Calculated properties

Formula, Symmetry, Method, ρ(300 K) [uOhm cm]
Nd2MgGe2, P4/mbm, r²SCAN, 55.6
orthorhombic Ho2Ir5B4, Fmmm, r²SCAN, 49.0